First-principles data

| crystal | symmetry | case | functional | remark | result |
|---|---|---|---|---|---|
| zinc-blende SiGe | F-43m | interstitial H next to interstitial H, an ordered alloy, in its lowest form at each charge | DFT-HSE06 | not checked against measurements | lowest principal value of the force dipole tensor at defect charge q = 0 (positive when it dilates the crystal) 2.5 eV; P$_2$ (q = 0), elastic dipole tensor eigenvalue with P$_1$ ≤ P$_2$ ≤ P$_3$ (positive for expansion) 2.8 eV; maximum eigenvalue of the elastic dipole tensor P$_{ij}$ for q = 0 (positive = expansive) 2.8 eV |
| orthorhombic NiSi | Pnma, no. 62 | nickel-site ruthenium (RuNi) | DFT-r2SCAN | not checked against measurements | lowest principal elastic dipole moment (positive sign: defect expands the lattice) 3.3 eV; intermediate eigenvalue of the elastic dipole tensor (positive for lattice expansion) 5.1 eV; largest eigenvalue of the defect force-dipole tensor (positive when the defect expands the lattice) 8.1 eV |
| beta-Si$_3$N$_4$ | P6$_3$/m, no. 176 | phosphorus-carbon pair (PSi–CSi), in its lowest form at each charge | DFT-r2SCAN | not checked against measurements | lowest principal value of the force dipole tensor at defect charge q = -1, Fermi level at the top of the valence band (positive when it dilates the crystal) -12.4 eV; middle of the three eigenvalues of the elastic dipole P, charge state q = -1, Fermi level pinned at the VBM, P > 0 for expansion -12.1 eV; maximum principal elastic dipole, charge -1, E$_F$ − E$_{VBM}$ = 0 (positive for expansion) 1.0 eV |
| wurtzite GaN | P63mc | interstitial Ni, in the lowest form on its migration path | DFT-r2SCAN | a rival form or path lies close; the supercell may bias an open shell's anisotropy; not checked against measurements | lowest principal value of the force dipole tensor at defect charge q = +2, Fermi level at the top of the valence band (positive when it dilates the crystal) 6.3 eV; middle of the three eigenvalues of the elastic dipole P, charge state q = +2, Fermi level pinned at the VBM, P > 0 for expansion 16.1 eV; maximum principal elastic dipole, charge +2, E$_F$ − E$_{VBM}$ = 0 (positive for expansion) 16.1 eV |
| theta-Al$_2$O$_3$ | C2/m, no. 12 | vacancy-fluorine pair (VO–FO), in the lowest form on its migration path | DFT-HSE06 | the pair may not be bound; a rival form or path lies close; not checked against measurements | lowest principal value of the force dipole tensor at defect charge q = +3, Fermi level at the top of the valence band (positive when it dilates the crystal) 0.3 eV; middle of the three eigenvalues of the elastic dipole P, charge state q = +3, Fermi level pinned at the VBM, P > 0 for expansion 5.2 eV; maximum principal elastic dipole, charge +3, E$_F$ − E$_{VBM}$ = 0 (positive for expansion) 15.1 eV |
| C54-TiSi$_2$ | - | titanium-site palladium (PdTi) | DFT-r2SCAN | not checked against measurements | lowest principal elastic dipole moment (positive sign: defect expands the lattice) -3.3 eV; intermediate eigenvalue of the elastic dipole tensor (positive for lattice expansion) -0.5 eV; largest eigenvalue of the defect force-dipole tensor (positive when the defect expands the lattice) 2.0 eV |
| Pt | Fm-3m | Zr on Pt's site next to a vacancy of Pt, in the lowest form on its migration path | DFT-PBEsol | a rival form or path lies close; this method missed its lab check | lowest principal elastic dipole moment (positive sign: defect expands the lattice) -5.1 eV; intermediate eigenvalue of the elastic dipole tensor (positive for lattice expansion) -4.8 eV; largest eigenvalue of the defect force-dipole tensor (positive when the defect expands the lattice) -4.8 eV |
| L12 Al$_3$Sc | - | scandium-site iridium (IrSc) | RPBE | not checked against measurements | lowest principal elastic dipole moment (positive sign: defect expands the lattice) -3.1 eV; intermediate eigenvalue of the elastic dipole tensor (positive for lattice expansion) -3.1 eV; largest eigenvalue of the defect force-dipole tensor (positive when the defect expands the lattice) 3.3 eV |
| bcc W | - | vacancy-silicon pair (VW–SiW), in the lowest form on its migration path | RPBE | the same calculation in PBEsol missed its lab check | lowest principal elastic dipole moment (positive sign: defect expands the lattice) -16.5 eV; intermediate eigenvalue of the elastic dipole tensor (positive for lattice expansion) -14.7 eV; largest eigenvalue of the defect force-dipole tensor (positive when the defect expands the lattice) -14.7 eV |
| wurtzite ZnO | P63mc | Cu on Zn's site next to a vacancy of O, in its lowest form at each charge | DD-r2SCAN | not checked against measurements | lowest principal value of the force dipole tensor at defect charge q = +2, Fermi level at the top of the valence band (positive when it dilates the crystal) 8.6 eV; middle of the three eigenvalues of the elastic dipole P, charge state q = +2, Fermi level pinned at the VBM, P > 0 for expansion 14.1 eV; maximum principal elastic dipole, charge +2, E$_F$ − E$_{VBM}$ = 0 (positive for expansion) 15.9 eV |
| cubic GaP | - | phosphorus antisite on the gallium site (PGa), in its lowest form at each charge | DD-r2SCAN | not checked against measurements | lowest principal value of the force dipole tensor at defect charge q = +1, Fermi level at the top of the valence band (positive when it dilates the crystal) -2.9 eV; middle of the three eigenvalues of the elastic dipole P, charge state q = +1, Fermi level pinned at the VBM, P > 0 for expansion -2.9 eV; maximum principal elastic dipole, charge +1, E$_F$ − E$_{VBM}$ = 0 (positive for expansion) 6.7 eV |
| diamond-cubic Ge | - | oxygen-arsenic pair (O$_{\mathrm{i}}$–As$_{\mathrm{Ge}}$), in its lowest form at each charge | DFT-r2SCAN | - | lowest principal value of the force dipole tensor at defect charge q = +1, Fermi level at the top of the valence band (positive when it dilates the crystal) 3.2 eV; middle of the three eigenvalues of the elastic dipole P, charge state q = +1, Fermi level pinned at the VBM, P > 0 for expansion 3.7 eV; maximum principal elastic dipole, charge +1, E$_F$ − E$_{VBM}$ = 0 (positive for expansion) 14.6 eV |